DFT results

ordered InAs$_{0.375}$Sb$_{0.625}$ (R3m), neutral indium vacancy ($\mathrm{V_{In}}$) (site 2 of 8), 48-atom cell; GGA-PBEsol (remark: doubtful: the moment doesn't fit the electron count, so bands are partly filled on this k-mesh); calculated gap between filled and empty levels 0.000 eV
V-Ni-Ga compound V$_4$NiGa (Cmmm), (100) facet, 3.9 Å film; SevenNet-0 (machine-learned potential); surface energy 2.56 J/m2
H$_2$Cd$_2$O$_3$, neutral oxygen vacancy ($\mathrm{V_{O}}$) (6-fold site) in a sheet, 28-atom cell; GGA-PBEsol; ionization energy 2.07 eV
Rh-Ni-Cu-Al compound Rh$_3$Ni$_2$CuAl$_6$ (C2/m); HSE (remark: doubtful: it includes the strain energy of another functional's geometry); formation energy -0.92 eV/atom
ferroelectric rubidium dihydrogen orthophosphate (Fdd2), neutral hydrogen vacancy ($\mathrm{V_{H}}$), 32-atom cell, from the pure elements; MACE-MPA-0 (machine-learned potential); formation energy 2.13 eV
tungsten aluminum nitride W$_5$AlN$_6$ (P3m1), neutral antisite tungsten on the aluminum sublattice ($\mathrm{W_{Al}}$), 48-atom cell; HISS; density of states within about 0.4 eV of the Fermi level 0.397 states/eV per atom
iron cobalt silicide FeCoSi (P$\bar{6}$2m), (10$\bar{1}$0) facet, 10.1 Å film; GGA-PBEsol; mean distance to the nearest neighbour 2.264 Å; distance between the film's outermost nuclei 8.636 Å; shortest distance between two atoms 2.213 Å
Hf-Mn-Pd compound Hf$_3$Mn$_2$Pd (P4/mmm), (110) facet, 9.0 Å film; HSE (remark: doubtful: the cells may differ in a second way, such as a distortion that only some of them made, so their differences needn't come from the stated change); net magnetic moment 0.94 μB/atom
TlYSSe (P6$_3$mc), selenium-site phosphorus ($\mathrm{P_{Se}}$), 1 in 8; MS1 (remark: doubtful: the moment doesn't fit the electron count, so bands are partly filled on this k-mesh); calculated widest gap near the Fermi level 1.323 eV; calculated gap between filled and empty levels 0.000 eV
hafnium iron boride HfFeB$_4$ (Cmmm); r²SCAN; lattice constant a 7.069 Å; lattice constant b 9.021 Å; lattice constant c 3.219 Å; density 8.981 g/cm³; mean distance to the nearest neighbour 1.893 Å; shortest distance between two atoms 1.667 Å
MgRb$_2$ClBr$_3$ (Immm); HSE; calculated band gap 5.20 eV
Mg-Pt-Pd compound Mg$_2$Pt$_3$Pd$_8$ (P$\bar{1}$), (010) facet, 5.9 Å film; r²SCAN; work function 4.43 eV
La-Ru-In compound La$_3$RuIn (P6$_3$/mmc), (10$\bar{1}$0) facet, 6.5 Å film; BLYP; work function 2.06 eV
Mg-Sc-Hf compound MgSc$_2$Hf (R$\bar{3}$m), (10$\bar{1}$0) facet, 3.7 Å film; HSE12 (remark: doubtful: a label or description may not fit the structure that was computed); work function 3.51 eV
rubidium beryllium iodide RbBeI$_3$ (C2/m); HSE; shortest distance between two atoms 2.378 Å
KLaCdF6 (P-6); HSE; calculated band gap 7.13 eV